Simulation summary

amorphous SiBCN with 8% H (modelled as Si28B24N54C8H10), reaction B-N + NH3 → B-NH2 + H-N of one molecule with one B-N bond, at one 1.45 Å bond picked as typical, with the attacked B bonded to 2 N and 1 C, and the leaving N to 1 B and 2 Si at angles of 104° and 116° to the bond, with the molecule beside it, before it reacts by r2SCAN+rVV10 (remark: the glass is a bond-switching model; other bonds change too) → distance from the attacked B to the leaving N 1.45 Å, distance from the attacked B to the molecule's N 4.13 Å, distance from the molecule's N to the transferred H 1.03 Å, distance from the leaving N to the transferred H 4.81 Å